DFT results

Formula & Symmetry & Case & Method & Result \\
\hline
FeSi-type RuGe & - & - & r2SCAN meta-GGA & volume 14 Å³ per atom \\
Li3PbGaTe4 & P-43m, cubic & - & r2SCAN meta-GGA & calculated smallest direct gap 0.877 eV \\
ScBSb2 & Amm2, orthorhombic & - & SevenNet-0 (machine-learned potential) & energy of formation 0.0 eV per atom \\
EuSrO2 & P2/m, monoclinic & +3.6% [001] uniaxial strain & HSEsol & net moment 1.8 μB per atom \\